With r²SCAN+rVV10, we obtain for Y4FeAs4O (P-4m2) a volume of 22 Å³/atom.
Calculations on LiFe₆P₄ (P6̄m2, no. 187) with DFT-r2SCAN yield a bulk modulus of 121 GPa.
With r²SCAN+rVV10, we obtain for Ta3C2O2 (R-3m) an energy of formation of -1.5 eV/atom.
With DFT-r2SCAN, we obtain for Mn₃Co (P4₂/mnm, no. 136) an energy of formation of -0.1 eV/atom.
Experiment gives Si3N4 (phase not stated) a mean surface energy of 1.8 J/m² (clean powder). Calculations on the (111) surface of Si3N4 (Pmn21) with DFT-r2SCAN yield a surface energy of 2.3 J/m2.
Calculations on SrGa₂GeN₄ (P3₁, no. 144) with DFT-r2SCAN yield a volume of 13 Å³/atom.
Calculations on Li₅CoO₄ (Aea2, no. 41) with r²SCAN+U yield a lead of the best altermagnetic order over the best other of -6.4 meV per magnetic atom.
With DFT-r2SCAN, we obtain for Cu₂HfO₄ (P1̄, no. 2) a largest atomic moment of 0.60 μB and a lead of parallel spins over the best other order of -36 meV per magnetic atom.